Calculated properties

α-alumina, Ge_Al–Hᵢ, spin-1/2 center with charge -1 and roughly C3 symmetry / HSE06 hybrid DFT / net spin magnetization summed over all Al sites: 0.01 electrons / net spin magnetization summed over all Ge sites: 0.47 electrons / net spin magnetization summed over all H sites: 0.06 electrons / net spin magnetization summed over all O sites: 0.46 electrons